At the HSE06 level, the Be$_{\mathrm{B}}$–Be$_{\mathrm{B}}$ complex in hexagonal BN (at the measured lattice, charge -1, spin 1/2, about C2 symmetry, nucleus: Be with 3 N at 1.55 to 1.58 Å, part of the defect, 1.58 Å from the atom with the most spin, mean of 2 alike) shows an atomic p spin population ρ$_{p}$ (PAW sphere) of 0.011 electrons.
At the HSE06 level, the Ge$_{\mathrm{Y}}$–Al$_{\mathrm{Y}}$ complex in cubic Y$_{2}$O$_{3}$ (charge 0, spin 1/2, on the Y site with 6 O at a mean 2.28 Å and the Y site with 6 O at a mean 2.28 Å, about C1 symmetry, nucleus: O with 3 Y at 2.17 to 2.25 Å, 2.58 Å from the atom with the most spin) (remark: this charge is never the stable one) shows an atomic p spin population ρ$_{p}$ (PAW sphere) of 0.050 electrons.
At the HSE06 level, the Sr$_{\mathrm{Zr}}$–Si$_{\mathrm{Zr}}$ complex in monoclinic ZrO$_{2}$ [P2$_{1}$/c] (charge -1, spin 1/2, about C1 symmetry, nucleus: O with 3 Zr at 2.03 to 2.14 Å, 2.68 Å from the atom with the most spin) (remark: this charge is never the stable one) shows an atomic p spin population ρ$_{p}$ (PAW sphere) of 0.026 electrons.
At the HSE06 level, Hf on Al's site next to Si on Al's site in alpha-Al2O3 [R-3c] (charge -1, spin 1/2, about C3 symmetry, nucleus: O with 3 Al at 1.85 to 1.95 Å and 1 Si at 1.87 Å, 1.87 Å from the atom with the most spin, mean of 3 alike) (remark: this charge is never the stable one) shows an atomic p spin population ρ$_{p}$ (PAW sphere) of 0.054 electrons.
According to HSE06, the N$_{\mathrm{O}}$–La$_{\mathrm{Zr}}$ complex in ordered Hf$_{0.5}$Zr$_{0.5}$O$_{2}$ [Pc] (polar orthorhombic phase, Hf and Zr in alternate (001) planes, charge +1, spin 1/2, on the O site with 2 Hf and 2 Zr at a mean 2.19 Å, about C1 symmetry, nucleus: O with 2 Hf at 2.15 to 2.36 Å and 2 Zr at 2.20 to 2.36 Å, 2.54 Å from the atom with the most spin) has an atomic p spin population ρ$_{p}$ (PAW sphere) of 0.035 electrons.
According to HSE06, Al on Si's site next to interstitial Na in α-quartz SiO2 [P3221] (charge -1, spin 1/2, about C1 symmetry, nucleus: O with 2 Si at 1.60 to 1.61 Å, 3.83 Å from the atom with the most spin) (remark: this charge is never the stable one) has an atomic p spin population ρ$_{p}$ (PAW sphere) of 0.003 electrons.
According to HSE06, Li on Ga's site next to interstitial Li in β-Ga2O3 [C2/m] (charge 0, spin 1/2, on the Ga site with 4 O at a mean 1.84 Å, about C1 symmetry, nucleus: O with 2 Ga at 1.88 to 2.00 Å and 1 Li at 1.90 Å, with the most spin) (remark: a lower, rearranged state exists) has an atomic p spin population ρ$_{p}$ (PAW sphere) of 0.655 electrons.
At the HSE06 level, the H$_{\mathrm{i}}$–Y$_{\mathrm{Hf}}$ complex in ferroelectric orthorhombic HfO$_{2}$ (charge +1, spin 1/2, about C1 symmetry, nucleus: O with 3 Hf at 2.06 to 2.31 Å and 1 O at 2.36 Å, 2.36 Å from the atom with the most spin) (remark: the electron may be partly the host's own) shows an atomic p spin population ρ$_{p}$ (PAW sphere) of 0.255 electrons.
According to HSE06, Tc on Ge's site in rutile GeO2 [P42/mnm] (charge 0, spin 3/2, about D2h symmetry, nucleus: O with 3 Ge at 1.87 to 1.92 Å, 3.46 Å from the atom with the most spin, mean of 4 alike) has an atomic p spin population ρ$_{p}$ (PAW sphere) of 0.004 electrons.
At the HSE06 level, the H$_{\mathrm{i}}$–Li$_{\mathrm{Ga}}$ complex in GaN (charge +1, spin 1, about Cs symmetry, nucleus: Li with 4 N at 1.91 to 2.25 Å, 1 H at 2.01 Å and 3 Ga at 2.55 to 2.59 Å, part of the defect, 2.05 Å from the atom with the most spin) shows an atomic p spin population ρ$_{p}$ (PAW sphere) of 0.010 electrons.
At the HSE06 level, the Ti$_{\mathrm{Al}}$–Li$_{\mathrm{Al}}$ complex in AlN (charge +1, spin 1, about C1 symmetry, nucleus: N with 3 Al at 1.89 to 1.90 Å and 1 Li at 2.28 Å, 3.45 Å from the atom with the most spin) (remark: the ground state is unsure) shows an atomic p spin population ρ$_{p}$ (PAW sphere) of 0.482 electrons.
At the HSE06 level, Pd$_{\mathrm{Zn}}$ in ZnO (charge +1, spin 3/2, about C3v symmetry, nucleus: O with 3 Zn at 2.01 to 2.02 Å and 1 Pd at 2.03 Å, 2.03 Å from the atom with the most spin, mean of 3 alike) shows an atomic p spin population ρ$_{p}$ (PAW sphere) of 0.256 electrons.
According to HSE06, the P$_{\mathrm{Si}}$–Al$_{\mathrm{Si}}$ complex in sinoite (Si$_{2}$N$_{2}$O) (charge +1, spin 1/2, about C1 symmetry, nucleus: O with 2 Si at 1.61 to 1.64 Å, 2.65 Å from the atom with the most spin) has an atomic p spin population ρ$_{p}$ (PAW sphere) of 0.022 electrons.
At the HSE06 level, the N$_{\mathrm{O}}$–N$_{\mathrm{O}}$ complex in monoclinic ZnGaInO$_{4}$ [P2/m] (Ga and Zn ordered in rows, charge +2, spin 1, on the O site with 2 Ga and 2 Zn at a mean 1.99 Å and the O site with 3 In and 1 Zn at a mean 2.12 Å, about C1 symmetry, nucleus: N with 1 N at 1.29 Å, 1 Ga at 2.00 Å and 2 Zn at 2.08 to 2.19 Å, part of the defect, 1.29 Å from the atom with the most spin) (remark: the ground state is unsure) shows an atomic p spin population ρ$_{p}$ (PAW sphere) of 0.439 electrons.